{"formula": "bixbyite indium oxide", "case": "interstitial oxygen neighboring a molybdenum-on-indium substitution, charge 0, spin 1/2, on the In site with 6 O at a mean 2.19 Å, about C1 symmetry, nucleus: In with 6 O at 2.12 to 2.22 Å, 3.32 Å from the atom with the most spin", "xc": "hybrid DFT (HSE06)", "remark": "the isotropic part lacks core polarization", "indium-115 isotropic HFC constant [MHz]": 117, "anisotropic ¹¹⁵In hyperfine interaction constant b (A∥ = a + 2b) [MHz]": 1.75}
{"formula": "zinc-blende InP", "sg": "F-43m", "case": "N on P's site next to O on P's site, charge 0, spin 1/2, about Cs symmetry, nucleus: In with 1 N at 2.23 Å and 3 P at 2.58 to 2.59 Å, 3.72 Å from the atom with the most spin", "xc": "DD-PBE0 on HSE06 geometries", "remark": "the isotropic part lacks core polarization", "indium-115 isotropic HFC constant [MHz]": 188, "anisotropic ¹¹⁵In hyperfine interaction constant b (A∥ = a + 2b) [MHz]": 8.03}